{"compound": "*Al(C₂H₅)₃Cl → *Al(C₂H₅)₃ + *Cl on the Al/Sc-terminated Al₃Sc(111) facet", "method": "harmonic transition-state theory on optB88-vdW//rev-vdW-DF2", "remark": "the same calculation in rev-vdW-DF2 missed its lab check on barriers; the barrier may be too low, as DFT didn't follow the whole path", "log₁₀ of the forward rate constant k_f (s⁻¹) at 200 °C": 10.4, "log₁₀ of the forward rate constant k_f (s⁻¹) at 300 °C": 10.7, "log₁₀ of the forward rate constant k_f (s⁻¹) at 400 °C": 10.9, "log10 of the reverse rate constant in s⁻¹ at 300 °C, per site at unit coverages": 7.5}
{"compound": "first intermediate of Si-N bond cleavage by OH⁻ in the silicon nitride cluster model Si(NHSiH₃)₂(NH₂)-NHSiH₃ in aqueous solution", "system": "3 further explicit waters, etchant at 1 mol/L, associative path; at this point: adduct", "method": "B3LYP-D4/C-PCM", "Si-N bond distance (bond to the leaving group) [Å]": 1.760, "new Si–O bond length [Å]": 1.863, "angle between the newly formed bond and the leaving-group bond [deg]": 86}
{"compound": "amorphous In-Ga-Zn-O (In:Ga:Zn = 2:1:2)", "system": "O atom (bonded to 2 In, 1 Ga and 1 Zn at 1.86 to 2.38 Å), sample 1, generated by quenching, no defect introduced", "method": "DFT (r2SCAN)", "remark": "such values missed their lab check; a learned potential made the glass; the sign means little, as η is near 1", "¹⁷O quadrupolar coupling constant C_Q [MHz]": 2.40, "electric-field-gradient (EFG) asymmetry η": 0.95}
{"compound": "NH₃ adsorbed on the W(110) surface", "method": "detailed balance with unit sticking on rev-vdW-DF2", "remark": "this method missed its lab check on binding energies", "log10 of the thermal desorption rate constant k_des in s⁻¹ at 200 °C": 3.5, "log10 of the thermal desorption rate constant k_des in s⁻¹ at 300 °C": 5.5, "log10 of the thermal desorption rate constant k_des in s⁻¹ at 400 °C": 6.9}
{"compound": "the 180° domain wall on (100) in tetragonal PbTi0.917Zr0.083O3", "system": "one random arrangement of 180 sites", "method": "LDA on r2SCAN+rVV10 geometries", "remark": "not checked against measurements; the walls aren't all flat; may not be converged with the cell's length", "mean areal energy barrier for flat-wall motion over one step [mJ/m²]": 110}
{"compound": "bimolecular gas-phase exchange GeCl₄ + BH₃ → GeHCl₃ + BH₂Cl", "method": "ωB97M-V//ωB97X-D3(BJ)", "Eckart tunneling coefficient of the highest-lying transition state at 100 °C": 1, "Eckart tunneling coefficient of the highest-lying transition state at 200 °C": 1, "Eckart tunneling coefficient of the highest-lying transition state at 300 °C": 1, "Eckart tunneling coefficient of the highest-lying transition state at 400 °C": 1}
{"compound": "amorphous HfO₂ with 6.7 OH/nm²", "system": "reaction [C5H9O2]* + HfCp(NMe2)3 → NMe2* + [C5H9O2]Hf(C5H5)(NMe2)2* (HfCp(NMe2)3 = (cyclopentadienyl)tris(dimethylamido)hafnium) at a full inhibitor layer of pivalic acid (bound by tBuCOOH + OH* → C5H9O2* + H2O; 3.3 per nm²), 1.19 nm² slab cell, gas phase at 10 Pa", "method": "transition-state theory on HSE06-D3(BJ)//r2SCAN+rVV10", "remark": "not checked against measurements; from a constrained structure, not a true saddle; one patch of a glass that a learned potential made; with estimated vibrations", "log10 of the forward rate constant from the adsorbed state (s⁻¹) at 250 °C": -20.0}
{"compound": "wurtzite GaN with Sc on 33.3% of the cation sites, with the dopants confined to every second basal plane", "system": "stress-free, Ga32Sc16N48 cell, uniform polarization reversal through the layered hexagonal structure", "method": "r2SCAN+rVV10", "average volume per cation in the transition-state structure [Å3]": 23.42, "c/a ratio at the transition state": 1.301, "theoretical VBM–CBM gap (at the transition state) [eV]": 1.26}
{"compound": "NF₃ on the AlN(0001) surface with 3/4 ML NH₂ and 1/4 ML NH₃ on the top Al atoms", "system": "adsorbed as the whole molecule, 1.00 per square nanometre", "method": "RPBE-D3//r2SCAN+rVV10", "remark": "not checked against measurements; the slab has an unscreened polarization field", "adsorption energy (negative if bound) [eV]": -0.11}
{"compound": "amorphous Si₃N₄, surface groups: 4.3 NH₂/nm² + 4.3 NH/nm²", "system": "reaction [C5H7O2]* + Mo(NMe2)4 → NMe2* + [C5H7O2]Mo(NMe2)3 (Mo(NMe2)4 = tetrakis(dimethylamido)molybdenum) at a full inhibitor layer of acetylacetone (enol) (bound by Hacac + NH2* → C5H7O2* + NH3; 3.4 per nm²), 1.16 nm² of surface per supercell", "method": "rev-vdW-DF2//r2SCAN+rVV10", "remark": "not checked against measurements; from a constrained structure, not a true saddle; its edge-sharing tetrahedra may be unusually reactive; one patch of a glass that a learned potential made; the slab has a lower form", "transition-state energy relative to the separated reactants [eV]": 4.61, "activation barrier from the adsorbed state [eV]": 5.49}
{"compound": "Si(111) with each topmost Si atom capped by a single H", "system": "band of the rock of CH3 bonded to C (mixed with the C-C stretch of CH3 bonded to C; rock of CH3 bonded to N; the lower in wavenumber of 2 such; 3 modes per cell) at the reacting site after the step Si-H* + Hf(NEtMe)4 → Si-Hf(NEtMe)3* + HNEtMe, computational cell 1.2 nm² in area", "method": "DFT (PBEsol)", "remark": "not checked against measurements; the product may have lower forms; rough, from few k-points", "I_IR per cell (in-plane, x + y) [km/mol]": 140}
{"compound": "H_i near the HfO₂/SiO₂/Si₀.₅Ge₀.₅(001) interface (Si₀.₅Ge₀.₅ strained to Si)", "system": "6.7 Å into the Si0.5Ge0.5 from interface 1, the upper (001) face of Si0.5Ge0.5 against SiO2, bonded to 1 Ge + 1 Si at charge +1, bonded to 1 Si at charge -1", "method": "HISS", "remark": "one site in one model; a metastable level in HSE06; the same calculation in HSE06 missed its lab check", "(0/-1) charge transition level above the VBM of Si₀.₅Ge₀.₅ [eV]": 0.25}
{"compound": "hydroxylated m-ZrO₂(1̄11) with 4.5 × 10¹⁴ bridging OH/cm²", "system": "H2 adsorbed on a full inhibitor layer of butanal (bound by butanal + H* → C4H9O*; 3.0 per nm²), 1.33 nm² of surface per supercell", "method": "rev-vdW-DF2//r2SCAN+rVV10", "remark": "r2SCAN+rVV10 missed its lab check on layers' densities and losses; the reference surface relaxed to a lower form", "non-dissociative adsorption energy (negative if bound) [eV]": -0.10}
{"compound": "tetragonal (P42/nmc) Hf₀.₅Zr₀.₅O₂ doped with 6.25 at.% Ce (cation basis)", "system": "epitaxially strained to the (111) plane of the polar phase at +1% biaxial strain, in its own lowest-energy orientation, single Hf₁₅Zr₁₅Ce₂O₆₄ SQS", "method": "r2SCAN+rVV10", "effective coordination number of oxygen": 3.3, "mean bond length around O [Å]": 2.155}
{"compound": "Ru", "space_group": "P6₃/mmc", "system": "cleavage on the (01-12) plane", "method": "DFT (r2SCAN)", "remark": "this method missed its lab check; leaves out plastic flow and lattice trapping", "Griffith fracture toughness K_Ic (min. over crack front orientations) [MPa m^0.5]": 1.91, "ideally brittle (Griffith) mode I toughness, maximised over crack front orientation [MPa m^0.5]": 1.94}
{"compound": "the aqueous equilibrium [CoF3(H2O)3]⁻ + F⁻ ⇌ [CoF4(H2O)2]²⁻ + H2O", "method": "r2SCAN-D4/SMD//B3LYP-D4 with 12 explicit outer waters", "remark": "the same calculation in ωB97M-V/SMD missed its lab check; the method's mean absolute error on like measurements is 1.9 log units", "log stability constant (log₁₀ K) at 25 °C": -7.4}
{"compound": "aqueous conversion of [MoO2(C2O4)(H2O)2] (octahedral, singlet, ligand bound by 2 carboxyl O) to [MoO2(C2HO4)(OH)(H2O)] (octahedral, singlet, ligand bound by 2 carboxyl O, protonated at carboxyl O)", "system": "balanced by liquid water; ligand, in any protonation state: oxalate", "method": "ωB97M-V/SMD//B3LYP-D4 with 12 explicit outer waters and a learned potential's vibrations", "remark": "not checked against measurements; unsure by about 10 kJ/mol", "ΔG⦵ at 25 °C [kJ mol⁻¹]": 15.0}
{"compound": "Si_Hf in an amorphous-HfO₂ stack between TiN(001) electrodes carrying 5.2×10¹⁴ additional O per cm²", "system": "3.1 Å from the electrode's outer plane at interface 1, in the amorphous HfO2, at a site bonded to 1 N + 7 O, 8.6×10¹³ per cm²", "method": "LAK", "remark": "one site in one model; the defect moves or rebonds away from this site", "number of electrons donated to the metal gate by the defect, Bader partitioning": -0.05, "net Bader charge of the Si atom [e]": 3.34}
{"compound": "single Bi atom on freestanding 1H-phase MoSe₂ monolayer with two Se vacancies on opposite faces at nearest sites", "system": "at its adsorption site", "method": "r2SCAN+rVV10", "remark": "this method missed its lab check", "atom-to-midplane distance of the sheet [Å]": 2.26}
{"compound": "the gas-phase dissociative electron attachment e⁻ + InH3(py) → InH3⁻ + pyridine", "system": "py: pyridine", "method": "PBE0-D3(BJ)//ωB97X-D3(BJ)", "remark": "not checked against measurements", "E_th (thermochemical, 0 K) [eV]": 0.23}
{"compound": "Si₂N₂O", "space_group": "Cmc2₁", "system": "antisite N on the O sublattice neighboring a vacancy on the O sublattice (N_O–V_O), charge 0, spin 1/2, about Cs symmetry, nucleus: Si with 3 N at 1.75 to 1.77 Å, 3.02 Å from the atom with the most spin, mean of 2 alike", "method": "hybrid DFT (HSE06)", "remark": "the isotropic part lacks core polarization", "²⁹Si a_iso [MHz]": 2.42, "²⁹Si anisotropic HFCC A_aniso (A∥ = A_iso + 2A_aniso) [MHz]": -0.50}
{"compound": "AsH3 adsorbed on Si0.5Ge0.5(100), with OH on each dimer's Si and H on its Ge, on alternate sides of the row", "system": "coverage 0.82 per nm², intact", "method": "r2SCAN+rVV10", "remark": "one random arrangement of the alloy", "d_min(As_ads···O_surf), nonbonded [Å]": 3.06, "maximum change in As–H bond length upon adsorption [Å]": 0.013}
{"compound": "an adlayer of NO on Ru/Si-terminated CsCl-type RuSi(110)", "system": "0.97 nm² cell", "method": "RPBE//rev-vdW-DF2", "remark": "not checked against measurements", "integral adsorption energy per adsorbate at 1.0 nm⁻² (negative if bound) [eV]": -1.58, "integral adsorption energy per adsorbate at 4.1 nm⁻² (negative if bound) [eV]": -1.30, "integral adsorption energy per adsorbate at 6.2 nm⁻² (negative if bound) [eV]": -1.16, "integral adsorption energy per adsorbate at 8.2 nm⁻² (negative if bound) [eV]": -1.05, "integral adsorption energy per adsorbate at 9.3 nm⁻² (negative if bound) [eV]": -1.00, "integral adsorption energy per adsorbate at 10.3 nm⁻² (negative if bound) [eV]": -0.90}
{"compound": "monoclinic Hf₀.₅Zr₀.₅O₂, space group P21/c, doped with manganese (9.38% of cation sites) and containing 4.69% compensating oxygen vacancies", "system": "0 GPa, Zr₁₅Hf₁₄Mn₃O₆₁ quasirandom supercell, single configuration", "method": "DFT (LDA)", "remark": "not checked against measurements", "short lattice constant of the pseudocubic cell [Å]": 5.088, "middle pseudocubic lattice parameter [Å]": 5.108, "pseudocubic long-axis length [Å]": 5.245}